Formula & System & Functional & Remark & ΔBE(Mg 2p) vs. defect-free bulk [eV] \\
\hline
B1 MgO & magnesium-site germanium (Ge$_{\mathrm{Mg}}$), charge 0, atom: Mg with 6 O at 2.01 to 2.11 Å, 4.3 Å from the defect & HSE06 ΔSCF on r2SCAN geometries & such values missed their lab check, which had only other elements; the frozen core may make Mg's shifts 10 to 20% too large & -0.24 \\